Computed values

RPA on RPBE's orbitals, for r2SCAN's lowest face gives CaIn (Pm-3m) an E_surf (RPA) of 0.74 J/m^2.
RPA on RPBE's orbitals, for r2SCAN+rVV10's lowest face gives antiperovskite Ca3TlN an E_surf (RPA) of 0.74 J/m^2.